Calculated properties

[DFT-HSE06] MgTe1−xSex (x = 0.244) [F-43m], randomly mixed alloy: X-point conduction-band edge relative to the top of the valence band = 3.51 eV
[DFT-HSE06] GaTe0.364S0.636 [P63/mmc], random alloy: energy separation between the VBM and the lowest conduction band at the K point = 2.15 eV
[DFT-HSE06] Sr1.1Ba1.9V2O8 [R-3m], randomly mixed alloy: conduction band edge near k = (0.38, 0, 1.13) relative to the VBM = 5.43 eV, bandgap to the zone-center conduction band edge = 5.62 eV
[DFT-HSE06] Mg0.75Zn0.25WO4 [P2/c], random alloy: conduction band edge near k = (0.26, 0.36, −0.25) relative to the VBM = 4.96 eV, bandgap to the zone-center conduction band edge = 5.02 eV, conduction band edge near k = (0.4, 0.29, 0.11) relative to the VBM = 5.04 eV, conduction band edge near k = (0.24, 0.5, 0.39) relative to the VBM = 5.09 eV, conduction band edge near k = (0.01, 0.17, 0.28) relative to the VBM = 5.15 eV
[DFT-HSE06] Cu2ZnGeTe3.917S0.083 [I-4], random alloy: band gap to the lowest conduction band at (0, 0, 1) on the Brillouin zone boundary = 0.93 eV
[DFT-HSE06] Sr2Mg0.25Ca0.75WO6 [I4/m], randomly mixed alloy (remark: The cell didn't keep the structure that is given, since the atoms of one kind of site moved 0.35 Å together, so its values are those of a distorted form): conduction band edge near k = (0.32, 0.34, 0) relative to the VBM = 4.68 eV, conduction band edge near k = (0.17, 0.17, 0) relative to the VBM = 4.83 eV, bandgap to the zone-center conduction band edge = 4.86 eV
[DFT-HSE06] WxMo1−xS2 (x = 0.5) [P63/mmc], randomly mixed alloy: energy separation between the VBM and the lowest conduction band at the K point = 1.56 eV